Simulation summary

At the HSE06 level, an added F atom (bonded to 1 Ga at 1.87 Å and 1 Al at 2.10 Å with an angle of 120°; 0.5 Å into the amorphous Al2O3 from the interface) at a Ga dangling bond (backed by two As and one O) with added F (charge 0; at the interface) in a stack of Al2O3 on the cation-terminated (001) face of In0.5Ga0.5As (remark: one small model of the interface; the alloy is an ordered stand-in) shows an IAO-derived net atomic charge q(F) in the ground state of -0.50 e.